Calculated properties

Calculations on MnSc2O3S in P-6m2, #187 with DFT-PBEsol (remark: doubtful) yield an atomic volume of 15.1 A^3/atom.
Calculations on Fe4CoPt2Ni in Cm (-0.75% biaxial strain in the (001) plane) with DFT-PBEsol yield an atomic volume of 12.1 A^3/atom.